Compound, Symmetry, Theory, Formation enthalpy [eV/atom], observed
CrF₄K₆MoO₇, P3m1, r²SCAN, -2.48, -
AlMnPt₂, I4/mmm, r²SCAN, -0.91, -
CrFeO₃, R32, r2SCAN+U, -2.02, -
As₄Ca₉O₂Sb₂, I4/m, r2SCAN+rVV10, -1.73, -
AlF₇K₆MoO₄, P3m1, r²SCAN, -2.93, -
EuFe₂As₂ (europium iron arsenide), I4/mmm, r²SCAN, -0.65, -
LiMn₂Si₂Y, P4mm, r²SCAN, -0.45, -
As₄FeMn₃Sr₂, P3m1, PBE, -0.51, -
YSeF, P4/nmm, r²SCAN, -3.19, -
Ag₆ClF₃Mo₂O₇, P3m1, r²SCAN, -1.40, -
MnFe6PtN2, I4/mmm, r²SCAN, -0.21, -
LiNbO3-type FeScO3, R3c, r2SCAN+U, -2.79, -
MnGe (manganese monogermanide), P2₁3, r²SCAN, -0.07, -
LaBr (lanthanum monobromide), R3̄m, r²SCAN, -1.51, -
Ba₈H₂OSb₄, I4/mmm, r2SCAN+rVV10, -1.44, -
Heusler Ni2MnSb, Fm-3m, r²SCAN, -0.19, -
BrNSc₂, P6₃/mmc, r²SCAN, -1.65, -
Y4Zn2As2O5, R-3m, r²SCAN, -2.69, -
BaFe₂P₂, I4/mmm, r²SCAN, -0.81, -
CuNi₃O₄, P4/nmm, r²SCAN, -1.01, -
Ba₂Mn₃O₈Y, P4/mmm, r²SCAN, -2.74, -
Cl₆Cs₂Mn, Fm3̄m, r2SCAN+U+rVV10, -1.71, -
BeMn₄Ni₅, P4/mmm, r²SCAN, -0.31, -
Ac₂BaO₄, I4̄2d, PBE, -2.98, -
Cl₅Cs₂Mn, P4/mmm, r2SCAN+U+rVV10, -1.86, -
cubic lanthanum aluminate, -, r²SCAN, -3.62, "LaAlO3 (perovskite, R-3c): formation enthalpy -1801.6 kJ/mol (298 K)"
AsMnOY, P4/nmm, r2SCAN+rVV10, -1.96, -
diaspore (aluminum oxyhydroxide), Pnma, r²SCAN, -2.50, "formation enthalpy -1000 kJ/mol (α, orthorhombic, 298.15 K)"
Mn2NiSn, F-43m, r²SCAN, -0.11, -
Co₂Mg₂NiSe₅, P4̄m2, r²SCAN, -0.71, -
Fe₂LaO₆, P3̄1m, r²SCAN, -2.06, -
AlBO₃ (aluminum orthoborate), P2₁3, r²SCAN, -2.79, -